- NaBa2Ag(BO3)2 [P21/c, no. 14]: DFT-r2SCAN G 22 GPa, modulus of elasticity 57 GPa
- Sr2AuO3 [Immm, no. 71]: DFT-r2SCAN G 45 GPa, modulus of elasticity 117 GPa
- WRuB4 [P-6m2, no. 187]: DFT-r2SCAN G 223 GPa, modulus of elasticity 541 GPa
- LaMgP2 [P21/c, no. 14]: DFT-r2SCAN G 22 GPa, modulus of elasticity 57 GPa
- La2ScO3 [Immm, no. 71]: DFT-PBEsol G 70 GPa, modulus of elasticity 179 GPa
- Ac2MgCd3Al4 [C222, no. 21]: DFT-PBEsol G 42 GPa, modulus of elasticity 104 GPa
- CaBC5 [Amm2]: DFT-PBEsol G 89 GPa, modulus of elasticity 224 GPa
- BaAu6In4 [P-6, no. 174]: DFT-r2SCAN G 18 GPa, modulus of elasticity 50 GPa
- scheelite-type NaSmW2O8 [I-4, no. 82]: r2SCAN+rVV10 G 36 GPa, modulus of elasticity 95 GPa
- Y2BiTe [R-3m, no. 166]: DFT-r2SCAN G 35 GPa, modulus of elasticity 88 GPa
- Ca6Ti3Ta5N14 [P-3m1, no. 164]: DFT-r2SCAN G 157 GPa, modulus of elasticity 381 GPa
- CuAu2O4 [P21/c]: r2SCAN+U G 41 GPa, modulus of elasticity 108 GPa
- CdSiSb2 [I-42d, no. 122]: DFT-r2SCAN G 26 GPa, modulus of elasticity 67 GPa
- GeNb9O9Br20F [Cm, no. 8]: DFT-r2SCAN G 12 GPa, modulus of elasticity 29 GPa
- La4O2NTe2F [C222]: DFT-r2SCAN G 33 GPa, modulus of elasticity 85 GPa
- AgAsS [Pnma]: DFT-r2SCAN G 13 GPa, modulus of elasticity 36 GPa
- LaAuO2 [P63/mmc, no. 194]: DFT-r2SCAN G 18.3 GPa, modulus of elasticity 51.9 GPa
- defect chalcopyrite zinc selenogallate: r2SCAN+rVV10 G 29 GPa, modulus of elasticity 71 GPa
- Hf2TaRe3 [R-3m]: DFT-r2SCAN G 84 GPa, modulus of elasticity 227 GPa
- Zn3InPS3 [R3m, no. 160]: r2SCAN+rVV10 G 34 GPa, modulus of elasticity 87 GPa
- BaCaMgTe3 [R3m, no. 160]: DFT-r2SCAN G 13 GPa, modulus of elasticity 35 GPa
- Sn3Ge4Si [C2, no. 5]: r2SCAN+rVV10 G 42 GPa, modulus of elasticity 103 GPa
- YSbO4 [C2/c, no. 15]: DFT-r2SCAN G 81 GPa, modulus of elasticity 207 GPa
- (NO)(B2F7) [P1, no. 1]: r2SCAN+rVV10 G 8 GPa, modulus of elasticity 20 GPa
- chalcopyrite zinc tin nitride: r2SCAN+rVV10 G 68 GPa, modulus of elasticity 177 GPa
- ScNb3N3 [Pm-3m, no. 221]: DFT-r2SCAN G 165 GPa, modulus of elasticity 411 GPa
- VWO5 [P-1, no. 2]: r2SCAN+U G 78 GPa, modulus of elasticity 194 GPa
- NaInSn2P4 [I-4, no. 82]: DFT-r2SCAN G 21 GPa, modulus of elasticity 55 GPa
- LuV(BO3)2 [R-3]: DFT-r2SCAN G 77 GPa, modulus of elasticity 203 GPa
- BiAsO3 [P-1]: r2SCAN+D4 G 27 GPa, modulus of elasticity 65 GPa
- ScInTe3 [Cmc21]: r2SCAN+rVV10 G 14 GPa, modulus of elasticity 36 GPa
- GeSiB5 [C2, no. 5]: r2SCAN+rVV10 G 144 GPa, modulus of elasticity 333 GPa